compound  symmetry  case  theory  remark  result
hydroxylated m-HfO2(001) with 7.6 bridging OH/nm²  -  gain peak (mostly the O-H stretch of OH bonded to two Hf) in the infrared difference spectrum (after less before, reacting groups only, field normal to the surface, 20 cm-1 line width) of the step O-H* + O-HfCl3* → (O)2HfCl2* + HCl (earlier: HfCl4 binds at O-H and loses Cl as HCl; one surface proton had also moved), 1.1 nm² cell  r2SCAN+rVV10  not checked against measurements; the product may have lower forms  per-cell gain in infrared absorption intensity, given as that of one equally tall line 2.3 km/mol
one indium atom adsorbed on a 1T-phase ZrS2 monolayer  -  -  r2SCAN+rVV10  may depend on the cell and k-mesh  shortest interatomic distance to S at the top of the lowest hopping barrier 2.79 Å; height above the topmost atom of the clean surface at the saddle point of the lowest-barrier hop 2.07 Å; Bader charge at the saddle point for the most favorable hop 0.74 e; absolute Hirshfeld spin moment of the adatom at the saddle point of the easiest hop 0.00 μB
glassy GeSe  -  reaction Ge-Se + CH3OH → Ge-OCH3 + H-Se of one molecule with one Ge-Se bond, at one 2.58 Å bond picked as typical, with the attacked Ge bonded to 2 Se and 1 Ge, and the leaving Se to 3 Ge at angles of 92° and 93° to the bond  r2SCAN on r2SCAN+rVV10 geometries  not checked against measurements; a learned potential made the glass; includes a lasting rearrangement of the glass  pre-reactive complex energy relative to the separated reactants (free molecule and empty glass) 0.40 eV
α-cristobalite SiO2(101), θ(F) = 4.9 nm⁻²  -  ligand transfer F* + Htfac → tfac* + HF (tfac = trifluoroacetylacetonate), which hands tfac to a top Si atom (originally bonded to 3 O and 1 F), 1.63 nm² cell  r2SCAN+rVV10  not checked against measurements  energy of adsorption before the reaction step (negative if bound) -0.59 eV; E(adsorbed products) − E(separated reactants) 0.64 eV; reaction energy with the surface in its lowest-energy configuration found, separated reactants to separated products 0.64 eV
silicon carbide  P63mc, hexagonal  substitutional Mo on the Si site at the Si-core 30° Shockley partial in the basal plane, 4H polytype, Burgers vector 1/3⟨1-100⟩, line along ⟨11-20⟩, glide plane (0001), core structure: glide set, with its core atoms paired along the line, one defect per 12.3 Å of line  dielectric-dependent r2SCAN hybrid on r2SCAN geometries  the same calculation in r2SCAN missed its lab check in Si  dislocation binding energy of the defect with charge 0, positive if attractive 0.72 eV
amorphous In-Zn mixed oxide with a molar In-to-Zn ratio of 1:1  -  O atom (bonded to 4 In; 3.45 Å from the defect) at interstitial H (charge -1; as a hydroxyl; nearest metals Zn at 2.5 Å, Zn at 2.7 Å, In at 2.8 Å, In at 2.8 Å and In at 3.0 Å)  DFT-r2SCAN  not checked against measurements; a learned potential made the glass; it may ionize in a larger cell; metals trap two of the electrons, and in HSE06 such forms are almost never as stable as charge +1; without the cell's charged background, about 0.2 eV higher per unit of positive charge; with the core hole its sign may differ  O 1s binding energy shift in the initial-state approximation, relative to the O mean in the pristine film -0.15 eV; initial-state contribution to the O 1s binding energy shift, referenced to the same atom with no defect present 0.02 eV
a-In–Ga–Zn–O with cation ratio In:Ga:Zn = 3:1:1  -  O atom (bonded to 2 In and 1 Ga at 1.96 to 2.07 Å), defect-free, quenched sample 5  LAK on r2SCAN geometries  such values missed their lab check; a learned potential made the glass  ¹⁷O C_Q 4.59 MHz
amorphous Ga-Zn mixed oxide with a molar Ga-to-Zn ratio of 2:1  -  O atom (bonded to 1 Ga and 2 Zn at 1.85 to 2.02 Å), defect-free, quenched sample 5  r2SCAN with semicore states  such values missed their lab check; a learned potential made the glass  ¹⁷O C_Q 6.42 MHz
a-In–Ga–Zn–O with cation ratio In:Ga:Zn = 5:1:6  -  O atom (bonded to 1 In and 2 Zn at 1.88 to 2.12 Å), defect-free, quenched sample 6  LAK on r2SCAN geometries  such values missed their lab check; a learned potential made the glass  ¹⁷O C_Q 3.24 MHz
wurtzite aluminum nitride  -  zinc–oxygen complex (Zn_Al–O_N), charge +1, spin 1/2, about Cs symmetry, nucleus: Zn with 3 N at 1.92 to 2.13 Å and 1 O at 2.15 Å, part of the defect, 2.13 Å from the atom with the most spin  DFT-HSE06  the isotropic part lacks core polarization  ⁶⁷Zn isotropic hyperfine interaction A_iso -78.8 MHz; b(⁶⁷Zn) (hyperfine convention A∥ = a + 2b) 9.38 MHz
layered hexagonal Al0.67Sc0.33N co-doped with 4.17 cat% Mg and 4.17 cat% Hf, held flat  -  stress-free, one quasi-random Al28Sc16Hf2Mg2N48 cell  DFT (LDA)  not checked against measurements  a lattice parameter 3.436 Å; cell parameter c 4.263 Å
gaseous Se(NH2)(NEt2)  -  name: amido(diethylamido)selenium  ωB97M-V//ωB97X-D3(BJ)  not checked against measurements  VIE 8.42 eV
gaseous Nb(NtBu)  -  name: (tert-butylimido)niobium  binary-encounter-Bethe (BEB) theory on G0W0 levels//ωB97X-D3(BJ)  not checked against measurements  peak electron-impact TICS 22.1 Å²; electron kinetic energy at the ionisation cross-section peak (E_peak) 66 eV
bond-breaking step HCOOH* → COOH* + H* on fluorine-precovered molybdenum (321), 10.8 F nm⁻²  -  1.11 nm² cell  harmonic transition-state theory on rev-vdW-DF2  this method missed its lab check on clean surfaces' barriers  log10 k_fwd (s⁻¹) at 200 °C 6.4; log10 k_fwd (s⁻¹) at 300 °C 7.4; log10 k_fwd (s⁻¹) at 400 °C 8.1
N dangling bond (backed by two Ga and one Al) near the interface of Si3N4 on the polar faces of Al0.25Ga0.75N  -  0.8 Å into the Al0.25Ga0.75N from interface 2, the N face, (000-1), of Al0.25Ga0.75N against Si3N4, total charge 0, reaction: N-H + H′2 → N-H′ + HH′  DFT-HSE06  one path at one site in one model; not checked against measurements  initial state (IS) energy with the noninteracting neutral passivated defect and H2 gas molecule as the reference 0.21 eV; relative energy of the final state (zero = neutral passivated site alone + H2 gas) 0.21 eV
Si-Si bond rupture of Si(OH)F-Si under attack by HF2⁻ (with NH4⁺) in aqueous solution, on an edge of a ten-atom cage of silicon with H caps, as on a (100) face (cluster model)  -  3 further explicit waters, etchant at 1 mol/L, its parts already together, associative path  LC-ωPBE-D3(BJ)/SMD//B3LYP-D4  this method missed its lab check  Gibbs free energy barrier at 25 °C (largest rise from the reactants or any preceding minimum) 66.5 kJ mol⁻¹; log10 k (Eyring, per bond, k in s⁻¹, 25 °C, 1 M preassociated etchant) 1.1
bare GaP(110)  -  reaction Zn(C2H5)2(g) → ZnC2H5* + C2H5* (dissociative adsorption; ZnC2H5 goes to the P atom and C2H5 to the Ga atom) at two bonded surface atoms (bare Ga and bare P), 1.25 nm² cell  HSE06-D3(BJ)//r2SCAN+rVV10  not checked against measurements  energy change on reactant adsorption (adsorbed minus separated) -1.24 eV; reaction energy relative to the separated reactants -1.97 eV
4H-SiC (P63mc) with Se on 2.78% of the Si sites (1.3×10²¹ cm⁻³)  -  periodic array of neutral dopants, site beside 4 C (quasi-cubic), at the undoped r2SCAN lattice, site symmetry 3m, no spin-orbit coupling  HSE06 on r2SCAN geometries  not checked against measurements; another form is close in energy, and other methods may prefer it; one dopant per cell can't show mixed charge states  number of mobile carriers per dopant in the bands of the host 0.00
one gold atom adsorbed on a 1T-phase SnS2 monolayer  -  -  HSE06+D3(BJ)//r2SCAN+rVV10  the same calculation in r2SCAN+rVV10 missed its lab check on metal adatoms; may depend on the cell and k-mesh  E_ads (vs. isolated atom, negative = bound) -1.601 eV
a-In–Ga–Zn–O with cation ratio In:Ga:Zn = 1:2:1  -  O atom (bonded to 1 In and 2 Ga; 3.09 Å from the defect) at an O vacancy (charge 0; the missing O was bonded to 2 In and 1 Ga; nearest metals Zn at 1.5 Å, Ga at 1.8 Å, In at 2.2 Å, In at 2.4 Å and In at 3.7 Å)  HSE06 on r2SCAN geometries  such values missed their lab check; a learned potential made the glass  ¹⁷O C_Q 6.02 MHz
zinc blende ZnO with Na on 4.17% of the cation sites and Al on 4.17% of the cation sites  -  stress-free, one quasi-random Zn44Na2Al2O48 cell  HSE06 on r2SCAN+rVV10 geometries  not checked against measurements  valence band top measured from that of the wurtzite phase, using anion alignment 0.33 eV; lowest unoccupied level relative to that of the wurtzite phase, aligned at the anions -0.13 eV
bare β-Ga2O3(010)  -  C atom (in C4H10AlO; bonded to H, O and 2 C) of reacted AlMe2(OiPr) (split into C4H10AlO (on Ga and O) and CH3 (on Ga)), coverage 0.73 per nm²  r2SCAN on r2SCAN+rVV10 geometries  the surface is metastable, as it has a lower form; other products may be lower  Bader charge on C in the ground state 0.50 e; C Bader charge (core-hole state, incl. hole charge) -0.57 e; extra electrons in the adsorbate's Bader volumes with the core hole relative to the ground state (overestimate of charge transfer) 0.18
Ge(001)-(2×1)-Cl surface  -  reaction H(g) + Cl* → HCl(g) (abstraction by a radical) at a surface Sn atom next to Ge, 2.56 nm² cell  HSE06-D3(BJ)//r2SCAN+rVV10  not checked against measurements  energy of adsorption before reaction, with negative values for bound states -0.03 eV; reaction energy from separated reactants to separated products -1.07 eV; reaction energy excluding product desorption (separated reactants to adsorbed products) -1.37 eV; desorption energy E_des (gaseous product) 0.30 eV
MgZnO2 (Pmc21) with Al on 12.5% of the Zn sites (2.6×10²¹ cm⁻³)  -  ordered alloy, periodic array of neutral dopants, at the undoped r2SCAN lattice, no spin-orbit coupling  HSE06 on r2SCAN geometries  this method missed its lab check  theoretical host band gap change from the same number of free electrons alone (jellium countercharge, no dopant atoms) -0.304 eV; blue shift of the absorption edge of the undoped host at the same electron concentration in jellium 1.417 eV; m*_opt (undoped host + jellium, same electron concentration) 0.547 m_e; unscreened plasma energy E_p of the undoped host with an equal conduction-electron density on a uniform positive background 2.58 eV